Simulation summary

formula	system	theory	remark	result
Cu₂MgSiS₄ (010)/Cu₃PSe₄ (010) interface	-	r2SCAN+rVV10	-	work of interfacial separation 0.77 J m-2; d_min (film–substrate) 2.30 Å; interfacial dipole energy -0.15 eV
monolayer GaS stacked on monolayer TiNBr	-	HSE06 with r2SCAN's spin-orbit shift	-	computed band gap of TiNBr 1.597 eV; computed band gap of GaS 3.297 eV
P4/nmm Ta2Se(001) on P42/mnm TiO2(100)	-	r2SCAN+rVV10 with HSE06 band edges	this method failed a lab check: a barrier's change between two metals on one substrate	barrier height ΦBn 0.47 eV; barrier height ΦBp 2.90 eV
InP/In₀.₇₅Al₀.₂₅As₀.₅P₀.₅ heterostructure on a (001) InP substrate	-	HSE06 + spin-orbit coupling	-	ΔEc (In₀.₇₅Al₀.₂₅As₀.₅P₀.₅ relative to InP) 0.103 eV; ΔEv (InP relative to In₀.₇₅Al₀.₂₅As₀.₅P₀.₅) -0.110 eV; computed band gap of InP 1.384 eV; computed band gap of In₀.₇₅Al₀.₂₅As₀.₅P₀.₅ 1.378 eV
Pt (111)/1L MoS₂ contact	-	r2SCAN+rVV10 with HSE06 band edges	this method failed a lab check: a barrier's change between two contacts, against spectra	barrier height ΦBn 0.896 eV; barrier height ΦBp 1.181 eV
Sr₀.₆Hf₀.₄O₁.₄ in contact with SiGe	-	dielectric-dependent PBE0	a learned potential made the glass; this method failed its lab check	computed insulator bandgap Eg 5.570 eV
Pb(111) on Y2Si2O7(110) (thortveitite structure)	-	r2SCAN+rVV10	-	interlayer distance at the interface 2.73 Å
InGaP₂ (112) [zincblende (110)]/BeTe (110) interface	-	r2SCAN+rVV10 with dielectric-dependent hybrid r2SCAN band edges	not checked against measurements	ΔEv (InGaP₂ relative to BeTe) -0.04 eV; ΔEc (InGaP₂ relative to BeTe) -0.87 eV
As in place of Ge or Si at the interface of Ge on Si0.25Ge0.75(001)	1.59×10¹⁴ per cm²	r²SCAN	the alloy is an ordered stand-in	interfacial segregation energy relative to bulk Si₀.₂₅Ge₀.₇₅ 0.00 eV; dopant segregation energy (interface minus Ge bulk) -0.05 eV; E(solute in Ge) − E(solute in Si₀.₂₅Ge₀.₇₅) 0.05 eV
Pd₃S (001) contact to CaGeN₂ (100)	-	r2SCAN+rVV10 with HSE06 band edges	this method failed a lab check: a barrier's change between two metals on one substrate	barrier height ΦBn 2.93 eV; barrier height ΦBp 1.08 eV
InSb (110)/InGaSb₂ (100) [zincblende (110)] interface, fit 3	-	r2SCAN+rVV10 with dielectric-dependent hybrid r2SCAN band edges	this method missed its lab check	ΔEv (InSb relative to InGaSb₂) -0.05 eV; ΔEc (InSb relative to InGaSb₂) -0.04 eV
SiO₂(amorphous)/HfO₂(largely crystalline) with a layer of 75% B–25% Tm mixed oxide	-	r²SCAN	a learned potential made the glass	shift in threshold voltage -0.228 V; thickness increase 2.253 Å; per-cation energy referenced to the corresponding crystalline oxide 0.098 eV
Cr (100)/BaCl₂ (100) interface	-	r2SCAN+rVV10	-	d_min (film–substrate) 2.46 Å; interfacial dipole energy 0.38 eV
NiTe₂/1L MoSSe (Se side down) contact	-	r2SCAN+rVV10	-	ideal work of separation (unrelaxed) 0.299 J m-2; equilibrium interlayer distance deq 3.543 Å; contact work function 4.654 eV; sheet-induced vacuum level shift 0.679 eV
V₃Ge (100)/GeSe (100) interface	-	r2SCAN+rVV10	-	d_min (film–substrate) 2.41 Å; interfacial dipole energy -0.27 eV
P6/mmm TaB2(0001) on Fm-3m PaN(111)	-	r2SCAN+rVV10	-	work of interfacial separation 4.75 J m-2; d_min (film–substrate) 2.47 Å; work function difference (TaB₂ minus PaN) 3.14 eV
interface between crystalline Ta₃Hf and ZrO₂, with 7 O/nm² at the interface	-	r²SCAN	a learned potential made the glass	workfunction of the detached gate metal 4.226 eV; work of separation W_sep without relaxation 2.437 J m-2
NbO₂ (101)/Si₂CN₄ (100) interface	-	r2SCAN+rVV10 with HSE06 band edges	-	ΔEv (NbO₂ relative to Si₂CN₄) 0.82 eV; ΔEc (NbO₂ relative to Si₂CN₄) -3.43 eV
Cm ScAl3N4(010) [wurtzite (11-20)] on Pmc21 InGaN2(010) [wurtzite (10-10)]	-	r2SCAN+rVV10 with HSE06 band edges	-	ΔEv (ScAl₃N₄ relative to InGaN₂) -0.67 eV; ΔEc (ScAl₃N₄ relative to InGaN₂) 2.77 eV
Hg0.4375Zn0.5625Se/ZnSe0.5Te0.5 on ZnSe0.5Te0.5(110)	-	HSE06 + spin-orbit coupling	-	ΔEc (ZnSe₀.₅Te₀.₅ relative to Hg₀.₄₃₇₅Zn₀.₅₆₂₅Se) 1.187 eV; ΔEv (Hg₀.₄₃₇₅Zn₀.₅₆₂₅Se relative to ZnSe₀.₅Te₀.₅) -0.238 eV; computed band gap of Hg₀.₄₃₇₅Zn₀.₅₆₂₅Se 0.995 eV; computed band gap of ZnSe₀.₅Te₀.₅ 1.944 eV
monolayer HfS2 on Td-MoTe2	-	r2SCAN+rVV10	-	ideal work of separation (unrelaxed) 0.254 J m-2; equilibrium interlayer distance deq 3.318 Å; contact work function 4.753 eV; sheet-induced vacuum level shift 0.392 eV
Fd-3m Pd13Te3(100) on Fm-3m SrSe(100)	-	r2SCAN+rVV10	-	d_min (film–substrate) 2.62 Å; interfacial dipole energy 1.54 eV
MoB (001)/ZrSiO₄ (110) interface	-	r2SCAN+rVV10	this method failed a lab check: work of separation	work of interfacial separation 1.02 J m-2
C₄₉-TiSi₂ on top of Si (110)	-	r²SCAN	-	specific interface energy γi 1.40 J m-2